Calculated properties

| Compound | Case | Theory | Remark | Result |
|---|---|---|---|---|
| CH3C(CH)(O)O/Ir(100) adsorption system | - | rev-vdW-DF2 | - | adsorbate net charge from Bader charge analysis -0.98 e; work function shift on adsorption at 1 adsorbate per 1.19 nm² -0.47 eV; highest unscaled harmonic adsorbate frequency ω_max 3044 cm-1 |
| SiHCl3 on clean Ti(0001) | coverage 0.84 per nm², intact | r2SCAN+rVV10 | the slab's magnetism is unchecked; the slab's magnetism is probably much exaggerated; at best metastable, as a reacted form is lower in r2SCAN+rVV10; some Bader basins are ill defined | Q_Bader(adsorbate), net -0.19 e |
| Zr(N(CH3)2)3 adsorbed on Al-terminated D023-ZrAl3(110) | - | rev-vdW-DF2 | - | adsorbate net charge from Bader charge analysis -0.41 e; work function shift on adsorption at 1 adsorbate per 2.45 nm² -0.77 eV; highest unscaled harmonic adsorbate frequency ω_max 2992 cm-1 |
| CH2CHCHCH2-precovered Mo(110) (1.8 CH2CHCHCH2 per nm²) with adsorbed CH3O | 1.12 nm² cell | rev-vdW-DF2 | the layer has a lower arrangement that the search missed | adsorbate net charge from Bader charge analysis -0.64 e; work function change upon adsorption, ΔΦ -0.35 eV; highest unscaled harmonic adsorbate frequency ω_max 2990 cm-1 |
| Pt(CH3)2(CO)2 adsorbed on Si-terminated PtSi(011) (axes b < a < c) precovered with 5.7 I per nm² | 1.58 nm² cell | rev-vdW-DF2 | the surface itself rearranges | adsorbate net charge from Bader charge analysis -0.04 e; work function change upon adsorption, ΔΦ 0.03 eV; highest unscaled harmonic adsorbate frequency ω_max 3045 cm-1 |
| SiHCl3 adsorbed on Ru/Si-terminated CsCl-type RuSi(110) precovered with 7.2 Cl per nm² | 0.97 nm² cell | rev-vdW-DF2 | - | adsorbate net charge from Bader charge analysis 0.01 e; work function change upon adsorption, ΔΦ -0.33 eV; highest unscaled harmonic adsorbate frequency ω_max 2236 cm-1 |
| adsorbed H atom on the Si-terminated CoSi2(111) surface precovered with 1.8 PF3/nm² | 1.12 nm² cell | rev-vdW-DF2 | - | adsorbate net charge from Bader charge analysis -0.41 e; work function change upon adsorption, ΔΦ -0.08 eV; highest unscaled harmonic adsorbate frequency ω_max 1492 cm-1 |
| boron adatom on boron-precovered rhodium (211) (11.2 × 10¹⁴ preadsorbed atoms/cm²) | 1.78 nm² cell | rev-vdW-DF2 | - | adsorbate net charge from Bader charge analysis -0.01 e; work function change upon adsorption, ΔΦ 0.03 eV; highest unscaled harmonic adsorbate frequency ω_max 731 cm-1 |
| Al(CH3)Cp adsorbed on Al/Cu-terminated θ-CuAl2(101) | - | rev-vdW-DF2 | - | adsorbate net charge from Bader charge analysis 0.31 e; work function shift on adsorption at 1 adsorbate per 1.41 nm² -0.54 eV; highest unscaled harmonic adsorbate frequency ω_max 3131 cm-1 |
| Sn(NMe2)4 adsorbed on bare Pd(111) | coverage 0.95 per nm², intact | r2SCAN+rVV10 | partly dissociated, with a bond stretched by over 18% | Q_Bader(adsorbate), net 0.17 e; adsorption-induced work function change -1.21 eV |
| α-cristobalite SiO2(101) with 4.9 Cl per nm² and adsorbed HBr | coverage 0.61 per nm², intact | r2SCAN+rVV10 | - | Q_Bader(adsorbate), net 0.00 e; adsorption-induced change in vacuum level, ΔE_vac -0.01 eV |
| atomic chlorine on the nickel/silicon-terminated NiSi(111) surface precovered with iodine at 5.2 atoms/nm² | 1.16 nm² cell | rev-vdW-DF2 | the layer rearranges into a higher form than its reference, and a lower one may exist | adsorbate net charge from Bader charge analysis -0.74 e; work function change upon adsorption, ΔΦ 0.04 eV; highest unscaled harmonic adsorbate frequency ω_max 322 cm-1 |